Simulation summary

When a Zn atom (bonded to 5 O at 1.97 to 2.12 Å) in amorphous InGaZnO4 (cooled at 3 K/ps) (defect-free, quenched sample 1) is calculated with LAK on r2SCAN geometries (remark: such values missed their lab check; a learned potential made the glass), the ⁶⁷Zn quadrupole coupling constant (C_Q) is 18.9 MHz.